DFT results

an isolated pair of neutral V and W atoms (lowest electronic state found, the interaction energy over the bare nuclei's repulsion) was studied in scalar-relativistic r²SCAN (remark: not checked against measurements; r2SCAN's free V atom has a configuration that isn't the lowest in CCSD(T); lacks spin-orbit coupling, which matters here), where its screening function (1 Å apart) equals 0.00494, its screening function (1.1 Å apart) equals 0.00314, its screening function (1.2 Å apart) equals 0.00192, its screening function (1.3 Å apart) equals 0.00110, its screening function (1.4 Å apart) equals 0.000555 and its screening function (1.5 Å apart) equals 0.000219. a free pair of neutral iron and indium atoms (lowest state found, φ defined by V(r) = (Z_1Z_2e²/4πε_0r)φ(r)) was studied in scalar-relativistic r²SCAN (remark: not checked against measurements), where its screening function (1.3 Å apart) equals 0.00298, its screening function (1.4 Å apart) equals 0.00206, its screening function (1.5 Å apart) equals 0.00140, its screening function (1.6 Å apart) equals 0.000927, its screening function (1.8 Å apart) equals 0.000361 and its screening function (2 Å apart) equals 5.02e-05. a free pair of neutral scandium and iron atoms (lowest state found, φ defined by V(r) = (Z_1Z_2e²/4πε_0r)φ(r)) was studied in scalar-relativistic r²SCAN (remark: not checked against measurements), where its screening function (0.2 Å apart) equals 0.260, its screening function (0.25 Å apart) equals 0.201, its screening function (0.3 Å apart) equals 0.155, its screening function (0.35 Å apart) equals 0.121, its screening function (0.4 Å apart) equals 0.0965 and its screening function (0.45 Å apart) equals 0.0789. a free pair of neutral hydrogen and tungsten atoms (lowest state found, φ defined by V(r) = (Z_1Z_2e²/4πε_0r)φ(r)) was studied in scalar-relativistic r²SCAN (remark: not checked against measurements; lacks spin-orbit coupling, which matters here), where its screening function (1 Å apart) equals 0.00732, its screening function (1.1 Å apart) equals 0.00370, its screening function (1.2 Å apart) equals 0.000978, its screening function (1.3 Å apart) equals -0.00105 and its screening function (1.4 Å apart) equals -0.00252. Within scalar-relativistic r²SCAN, a free pair of neutral antimony and hafnium atoms (lowest state found, φ defined by V(r) = (Z_1Z_2e²/4πε_0r)φ(r)) (remark: not checked against measurements) is found to have a screening function (0.9 Å apart) of 0.00750 and a screening function (1 Å apart) of 0.00531. a free pair of neutral chlorine and cesium atoms (lowest state found, φ defined by V(r) = (Z_1Z_2e²/4πε_0r)φ(r)) was studied in scalar-relativistic r²SCAN (remark: not checked against measurements), where its screening function (2 Å apart) equals 0.000222, its screening function (2.2 Å apart) equals -0.000291 and its screening function (2.4 Å apart) equals -0.000621. a free pair of neutral ruthenium and xenon atoms (lowest state found, φ defined by V(r) = (Z_1Z_2e²/4πε_0r)φ(r)) was studied in scalar-relativistic r²SCAN (remark: not checked against measurements), where its screening function (1.4 Å apart) equals 0.00208, its screening function (1.5 Å apart) equals 0.00147, its screening function (1.6 Å apart) equals 0.00104, its screening function (1.8 Å apart) equals 0.000501, its screening function (2 Å apart) equals 0.000228 and its screening function (2.2 Å apart) equals 0.000103. Within scalar-relativistic r²SCAN, a free pair of neutral indium atoms (lowest state found, φ defined by V(r) = (Z_1Z_2e²/4πε_0r)φ(r)) (remark: not checked against measurements) is found to have a screening function (2.4 Å apart) of -5.59e-05 and a screening function (2.6 Å apart) of -9.02e-05. Within scalar-relativistic r²SCAN, a free pair of neutral chlorine and cadmium atoms (lowest state found, φ defined by V(r) = (Z_1Z_2e²/4πε_0r)φ(r)) (remark: not checked against measurements) is found to have a screening function (1.3 Å apart) of 0.00373, a screening function (1.4 Å apart) of 0.00259, a screening function (1.5 Å apart) of 0.00172, a screening function (1.6 Å apart) of 0.00107, a screening function (1.8 Å apart) of 0.000237 and a screening function (2 Å apart) of -0.000190. a free pair of neutral barium and bismuth atoms (lowest state found, φ defined by V(r) = (Z_1Z_2e²/4πε_0r)φ(r)) was studied in scalar-relativistic r²SCAN (remark: not checked against measurements; lacks spin-orbit coupling, which matters here), where its screening function (1.2 Å apart) equals 0.00323, its screening function (1.3 Å apart) equals 0.00242, its screening function (1.4 Å apart) equals 0.00183, its screening function (1.5 Å apart) equals 0.00138, its screening function (1.6 Å apart) equals 0.00104 and its screening function (1.8 Å apart) equals 0.000568. a free pair of neutral gallium and indium atoms (lowest state found, φ defined by V(r) = (Z_1Z_2e²/4πε_0r)φ(r)) was studied in scalar-relativistic r²SCAN (remark: not checked against measurements), where its screening function (2.2 Å apart) equals -7.52e-05 and its screening function (2.4 Å apart) equals -0.000140. a free pair of neutral phosphorus and lutetium atoms (lowest state found, φ defined by V(r) = (Z_1Z_2e²/4πε_0r)φ(r)) was studied in scalar-relativistic r²SCAN (remark: not checked against measurements), where its screening function (2 Å apart) equals -0.000275 and its screening function (2.2 Å apart) equals -0.000435. a free pair of neutral sodium and silver atoms (lowest state found, φ defined by V(r) = (Z_1Z_2e²/4πε_0r)φ(r)) was studied in scalar-relativistic r²SCAN (remark: not checked against measurements), where its screening function (1.8 Å apart) equals 0.000403, its screening function (2 Å apart) equals -4.37e-05 and its screening function (2.2 Å apart) equals -0.000303. a free pair of neutral strontium and gold atoms (lowest state found, φ defined by V(r) = (Z_1Z_2e²/4πε_0r)φ(r)) was studied in scalar-relativistic r²SCAN (remark: not checked against measurements), where its screening function (1.4 Å apart) equals 0.00136, its screening function (1.5 Å apart) equals 0.000936, its screening function (1.6 Å apart) equals 0.000637, its screening function (1.8 Å apart) equals 0.000258, its screening function (2 Å apart) equals 5.2e-05 and its screening function (2.2 Å apart) equals -6.52e-05. Within scalar-relativistic r²SCAN, a free pair of neutral chlorine and potassium atoms (lowest state found, φ defined by V(r) = (Z_1Z_2e²/4πε_0r)φ(r)) (remark: not checked against measurements) is found to have a screening function (1.6 Å apart) of 0.00292, a screening function (1.8 Å apart) of 0.000758, a screening function (2 Å apart) of -0.000691 and a screening function (2.2 Å apart) of -0.00161. a free pair of neutral rhodium and tellurium atoms (lowest state found, φ defined by V(r) = (Z_1Z_2e²/4πε_0r)φ(r)) was studied in scalar-relativistic r²SCAN (remark: not checked against measurements), where its screening function (0.8 Å apart) equals 0.0154, its screening function (0.9 Å apart) equals 0.0109, its screening function (1 Å apart) equals 0.00780, its screening function (1.1 Å apart) equals 0.00557, its screening function (1.2 Å apart) equals 0.00390 and its screening function (1.3 Å apart) equals 0.00268.